{"compound": "Rb2PdCdHgCl8", "space_group": "No. 8", "method": "r2SCAN", "remark": "doubtful", "direction-averaged hole mass m_h (harmonic mean) [mₑ]": 4.715}
{"compound": "CaPtAl3", "space_group": "No. 107", "method": "HSE06", "elastic constant C33 [GPa]": 141.1, "elastic constant C44 [GPa]": 39.06, "Poisson's ratio (Hill)": 0.307, "polycrystalline P-wave velocity [km/s]": 4.996, "S-wave velocity of the polycrystalline material [km/s]": 2.638, "Debye temperature from elastic constants [K]": 325.1}